* orthorhombic Fe2Hg3Mn2Rh5 (Pmmm): r2SCAN (remark: the magnetic order is undecided) largest local moment 3.78 Bohr magnetons, net magnetization 1.08 T, modulus of the electron spin polarization P(EF) 41 %, lowest energy among non-FM spin configurations, referenced to FM 2 meV per magnetic atom
* Ba15V32Sb2O83(SeO3)15 (P1): r2SCAN calculated band gap Eg 1.7 eV
* 6H-strontium manganite (P63/mmc): r²SCAN+U volume 11 Å³/atom
* orthorhombic B3NiV (Cmcm), face: (0 1 0): PBEsol proportion of the equilibrium crystal habit covered by {010} faces 21 %